Computed values

* the gas-phase dissociation La(SiH3)Cl2⁺ → La(SiH3)Cl⁺ + Cl: ωB97M-V//ωB97X-D3(BJ) (remark: not checked against measurements) dissociation energy D_0 3.39 eV
* unimolecular decomposition Zr(O)H⁻ → H⁻ + ZrO in vacuum: ωB97M-V//ωB97X-D3(BJ) (remark: not checked against measurements; a ground state's spin is unsure; spin-contaminated) dissociation energy D_0 3.19 eV
* gas-phase fragmentation of the MoF(OH)⁻ anion to Mo(OH)⁻ and atomic fluorine: ωB97M-V//ωB97X-D3(BJ) (remark: not checked against measurements; a ground state's spin is unsure) dissociation energy D_0 5.55 eV
* the gas-phase dissociation InH2(NiPr2)⁺ → InH(NiPr2)⁺ + H: ωB97M-V//ωB97X-D3(BJ) (remark: not checked against measurements) dissociation energy D_0 1.91 eV